Calculated properties

r²SCAN predicts that La$_{3}$WC$_{3}$ (Cmcm, No. 63) has a plasma frequency of 2.29 eV, a rms Fermi velocity of 3.92 ×10⁵ m/s, a resistivity times mean free path of 38.7 ×10⁻¹⁶ Ω m², a lowest plasma frequency of 1.30 eV, a highest plasma frequency of 3.51 eV and a resistivity times mean free path along best axis of 17.6 ×10⁻¹⁶ Ω m².

r²SCAN predicts that BaCu$_{5}$Al$_{2}$ (Immm, No. 71) has a plasma frequency of 5.22 eV, a rms Fermi velocity of 6.17 ×10⁵ m/s, a resistivity times mean free path of 12.1 ×10⁻¹⁶ Ω m², a lowest plasma frequency of 4.02 eV, a highest plasma frequency of 6.13 eV and a resistivity times mean free path along best axis of 8.87 ×10⁻¹⁶ Ω m².

r²SCAN predicts that ScAgSn (F-43m) has a plasma frequency of 1.05 eV, a rms Fermi velocity of 2.68 ×10⁵ m/s and a resistivity times mean free path of 126 ×10⁻¹⁶ Ω m².

r²SCAN gives Cu$_{3}$MnSe$_{4}$ (P$\bar{4}$3m, No. 215) a plasma frequency of 1.74 eV, a rms Fermi velocity of 2.13 ×10⁵ m/s, a resistivity times mean free path of 38.8 ×10⁻¹⁶ Ω m² and a spin polarisation of current of 100 %.